According to DFT-r2SCAN, a (100)-oriented surface of SnRhS (space group P2_1/c) (S termination above Rh) has a surface energy per unit area of 1.01 J m-2.
At the r2SCAN+rVV10 level, a (010)-oriented surface of C28H22CuN8O6 (space group P-1) (a half-occupied layer of H termination above H) shows a m_loc of the uppermost Cu sites of 0.66 Bohr magnetons.
According to DFT-HSE06, Al on Hf's site next to Mg on Hf's site in monoclinic HfO2 (space group P21/c) (remark: the host may rearrange around Al_Hf–Mg_Hf(-1)) has a magnetic moment (q = -1) of 0 Bohr magnetons.
At the DFT-HSE06 level, a v_O center in Hf3O3N2 (space group Cmcm) (site 8f at 0 0.04 0.12) (remark: further charges may be stable) shows a trap level E_t − E_v (+2/+1) of 2.29 eV, a trap depth E_c − E_t (+2/+1) of 2.29 eV, a trap level E_t − E_v (+1/0) of 2.88 eV, a trap depth E_c − E_t (+1/0) of 1.70 eV, a trap level E_t − E_v (0/−1) of 4.35 eV and a trap depth E_c − E_t (0/−1) of 0.23 eV.